According to PET-OMat-S (machine-learned potential), Hf3ZrIr2Ga6 in R3m, No. 160 has a compression modulus of 146 GPa.

According to PBEsol, Gd2Pd4Si3Ge in Amm2, No. 38 has a compression modulus of 136 GPa.

According to MACE-MPA-0 (machine-learned potential), Ca2ZrSnP4 in P2/m, No. 10 has a compression modulus of 66 GPa.

At the rVV10 level, ZrTi2Sn2S10 in C2/m, No. 12 shows a compression modulus of 36 GPa.

At the PET-OMAD-S (machine-learned potential) level, Cu10AlZn3Ga2 in Amm2, No. 38 shows a compression modulus of 128 GPa.

At the PET-OMat-S (machine-learned potential) level, MnFeCoNi in P3m1 shows a compression modulus of 149 GPa.

At the MACE-MPA-0 (machine-learned potential) level, Al2In4N4SbP in Cm, No. 8 shows a compression modulus of 94 GPa.

According to PBEsol, Hf2Ni3CuAl2 in P3m1, No. 156 has a compression modulus of 163 GPa.